- AgZn3ScSe5 (P3m1): r2SCAN+rVV10 heat of formation -0.96 eV atom⁻¹
- BaSb2F12 (P-1): the RPA on formation and cohesion (on r2SCAN's orbitals) cohesive energy E_coh from ACFDT-RPA 3.82 eV atom⁻¹, E_f (RPA) -2.76 eV atom⁻¹
- (113) Al2Os4TaHf surface (P4/mmm): r2SCAN work function 4.46 eV
- LaFeSnO5 (Pbam): r2SCAN+U+rVV10 heat of formation -2.49 eV atom⁻¹